| crystal | system | theory | remark | mean F-Si ICOHP (added F bonded to 1 Si) [eV] | mean F-Si bond order ICOBI (added F bonded to 1 Si) |
|---|---|---|---|---|---|
| Si(100)-(2×1), with one Br on each dimer atom, after replacing 6.8 Br per nm² by F | 1.18 nm² cell | r2SCAN+rVV10 | from a provisional projection | -8.17 | 0.67 |